Computed values

We ran DD-PBE0 on HSE06 geometries on the N_O–Hf_Si complex in quartz (silica) (P3221) (charge +1, spin 1, about C1 symmetry, nucleus: O with 2 Si at 1.60 to 1.62 Å, 2.62 Å from the atom with the most spin) and found that its isotropic ¹⁷O hyperfine coupling a is -9.17 MHz, its axial ¹⁷O hyperfine coupling b (A∥ = a + 2b) is -2.15 MHz, its quadrupole coupling eQVzz/h of ¹⁷O is -5.24 MHz and its net spin on the atom (in its Voronoi cell) is 0.027 electrons.
When the N primary knock-on atom (PKA) in disilicon dinitride oxide (Si2N2O) (sinoite phase, lattice parameters c < b < a, knock-on atom bound to 3 Si, supercell of 200 atoms at 0 K, launched in the [0.24 -0.08 -1] direction, 35° from head-on toward a bonded neighbour, Si atom 1.4 Å ahead and 1.0 Å off the launch line) is calculated with r²SCAN molecular dynamics, the greatest kinetic energy of any other atom (after a recoil of 11.9 eV) is 2.2 eV, the greatest kinetic energy of any other atom (after a recoil of 14.3 eV) is 2.5 eV, the greatest kinetic energy of any other atom (after a recoil of 17.2 eV) is 3.0 eV, the greatest kinetic energy of any other atom (after a recoil of 18.8 eV) is 3.2 eV, the greatest kinetic energy of any other atom (after a recoil of 20.6 eV) is 3.4 eV and the greatest kinetic energy of any other atom (after a recoil of 22.6 eV) is 3.7 eV.
When the Li_i defect in galena (lead(II) sulfide) is calculated with HSE06 + a hydrogenic model with r²SCAN's band mass (remark: a lower state may be missing; spin-orbit coupling matters here, and is left out; this method missed its lab check), the transition level above valence band (+1/0) is 0.80 eV and the transition level below conduction band (+1/0) is 0.00 eV.
When Si vacancy in WSi2 (I4/mmm) is calculated with RPBE + transition-state theory with r²SCAN vibrations (remark: the same calculation in r2SCAN missed its lab check on diffusion in compounds), the log10 of the defect's own diffusion coefficient in cm²/s at 300 °C (in the basal plane) is -7.3.
When the gas-phase ligand exchange Rh(hfac)(CO)2 + SiH2I2 → RhI(CO)2 + SiH2IOC(CF3)(CHC(CF3)(O)) (hfac: hexafluoroacetylacetonate) is calculated with r²SCAN-D4//ωB97X-D3(BJ) (remark: not checked against measurements; the saddle lies below the separated products), the activation enthalpy at 298 K (from separated reactants, singlet path) is 74.5 kJ/mol.
We ran DD-PBE0 on HSE06 geometries on the Be_Hf defect in m-hafnia (charge -1, spin 1/2, about C1 symmetry, nucleus: Hf with 7 O at 2.03 to 2.20 Å, 2.19 Å from the atom with the most spin) (remark: this charge is never the stable one) and found that its net spin on the atom (in its Voronoi cell) is -0.013 electrons.
We ran HISS on interstitial N in HfZrO4 (Pc) (net spin 0 μB at charge +5 and 1 μB at charge +4, in a metastable form at charge +4) (remark: one charge is never the lowest (negative U); an unsure charge correction; one vibration describes it poorly; a lower structure may be missing; such values missed their lab check) and found that its Huang Rhys factor (charge +5, from the geometry of charge +4) is 31, its effective phonon energy (charge +5, along the +5/+4 configuration coordinate) is 63 meV, its Huang Rhys factor (charge +4, from the geometry of charge +5) is 110 and its effective phonon energy (charge +4, along the +5/+4 configuration coordinate) is 38 meV.
When the gas-phase protolysis In(CH3)3 + (CH3)3CNH2 → In((CH3)3CNH)(CH3)2 + CH4 is calculated with PBE0-D3(BJ)//ωB97X-D3(BJ), the reaction enthalpy at 298 K is -43.9 kJ/mol.
We ran ωB97M-V//r²SCAN+rVV10 on the etch reaction SnF4(s) + 3 Hdmae(g) → SnF(dmae)3(g) + 3 HF(g) (dmae = 2-dimethylaminoethoxide) of SnF4(s) (I4/mmm) (remark: only r2SCAN+rVV10 has a lab check's verdict) and found that its overall reaction energy per atom removed is 1.14 eV.
We ran PW6B95-D3(BJ)//ωB97X-D3(BJ) on the gas-phase abstraction Ir(Me-amd)(CO)2 + CH3 → Ir(CH3NC(CH3)NCH2)(CO)2 + CH4 (Me-amd: N,N'-dimethylacetamidinate) (remark: the same calculation in ωB97M-V missed its lab check on activation energies) and found that its activation enthalpy at 298 K (from separated reactants, doublet path) is 19.7 kJ/mol.
When the dissociation of adsorbed CH3CH(CH3)NCHCH3 into adsorbed CH3CH(CH3)NCCH3 and H on Ni/Si-terminated NiSi(010) (b < a < c setting) is calculated with r²SCAN+rVV10//rev-vdW-DF2 (remark: the same calculation in rev-vdW-DF2 missed its lab check), the activation barrier from the adsorbed reactant is 0.76 eV and the energy of the transition state relative to the gas-phase reactant is -1.81 eV.
We ran rev-vdW-DF2 on adsorbed AlH2I on Al-terminated Ni2Al3(10-11) and found that its shortest bond from adsorbate Al to surface Al is 2.54 Å, its shortest bond from adsorbate H to surface Al is 1.75 Å, its shortest bond from adsorbate I to surface Al is 2.80 Å, its longest Al-H bond length within the adsorbate is 1.79 Å and its Al-I bond length within the adsorbate is 2.74 Å.
When an O atom (neighbours Ga at 1.89 Å (which has 3 O), Zn at 1.99 Å (4 O), Zn at 2.03 Å (5 O), Zn at 2.22 Å (4 O); 3.15 Å from the defect) at an O vacancy (charge +1; the missing O was bonded to 2 Ga and 1 Zn; nearest metals Zn at 1.4 Å, Ga at 2.1 Å, Ga at 2.5 Å, Ga at 2.7 Å and Ga at 3.3 Å) in amorphous gallium zinc oxide with an atomic Ga:Zn ratio of 1:2 is calculated with r²SCAN (remark: a learned potential made the glass; this form is never the stable one in HSE06), the net s spin on the atom (in its PAW sphere) is 0.006 electrons and the net p spin on the atom (in its PAW sphere) is 0.074 electrons.
When a surface Si atom (bonded to 4 N, and to N of the adsorbate; 1.5 Å below the adsorbate-free surface's top heavy atom) beside intact adsorbed HNMe2 on amorphous Si3N4 terminated with 4.3 F and 4.3 NH per nm² (surface coverage 0.86 nm⁻²) is calculated with r²SCAN ΔSCF on r²SCAN+rVV10 geometries (remark: its lab check passed, but had no case like this; one small patch, and a learned potential made the glass; the surface is metastable, as it has a lower form), the core-level Si 2p3/2 binding energy (from the vacuum level of the adsorbate-free surface, calibrated to one measured line) is 107.05 eV, the core-level Si 2p3/2 binding-energy shift (relative to the substrate's own line) is 0.04 eV, the initial-state part of the Si 2p3/2 shift (relative to the substrate's own line) is 0.06 eV and the final-state (screening) part of the Si 2p3/2 shift (relative to the substrate's own line) is -0.02 eV.
When incoming N atom adsorbed on Ru(0001) with 5.9 CH3 per nm² already on the surface (simulation cell of 1.02 nm² in the surface plane) is calculated with rev-vdW-DF2, the shortest bond from adsorbate N to surface Ru is 1.90 Å.
When the Ar_i defect in ScAl7N8 (Cm) (ordered alloy) is calculated with r²SCAN (remark: the guest may have taken a host atom's site; this charge state isn't settled), the distance from the Ar atom to its nearest neighbour, Al (charge +4) is 2.50 Å.